[HSE06 (partly with r2SCAN force constants) + T-matrix and Boltzmann transport] beta-Si3N4 (P63/m), Mg on Si's site, neutral, 2 unpaired electrons, averaged over directions (remark: the same calculation in r2SCAN missed its lab check; leaves out scattering by the defect's spin or reorientation; this method makes the pure crystal's conductivity far too high; a defect's relative effect may be much too large; the force constants are rough): defect concentration at which κ_latt(300 K) is 10% below its defect-free value = 3.1e+18 per cm³, defect concentration at which κ_latt(300 K) is 50% below its defect-free value = 4.3e+19 per cm³
[r²SCAN] C interstitial solute at the 64° (8 9̄ 1 12)/(3 2 5̄ 1̄8) asymmetric GB in hcp-Ru, number 44 of 106 candidate sites, most stable first, ranked by a machine-learned force field, solute areal density 0.8 nm⁻² (remark: not checked against measurements): segregation energy relative to the most stable bulk Ru site (negative = bound) = -0.73 eV
[r2SCAN+rVV10] amorphous MoO3 with 4.1 OH per nm² (a model of molybdenum's native oxide), reaction O-H* + Ru(dmpd)2 → O-Ru(dmpd)* + Hdmpd (Ru(dmpd)2 = bis(2,4-dimethylpentadienyl)ruthenium), 1.46 nm² cell (remark: not checked against measurements; one patch of a glass that a learned potential made): reaction energy from the separated reactants to the separated products = -0.65 eV
[PBEsol] wurtzite-type Al₀.₆₇Sc₀.₃₃N with charge-balanced vacancy concentrations of 2.08% on the cation sublattice and 2.08% on the N sublattice, zero external stress, random alloy modelled by one Al₃₁Sc₁₆N₄₇ SQS: cell parameter a = 3.287 Å, lattice constant c = 4.933 Å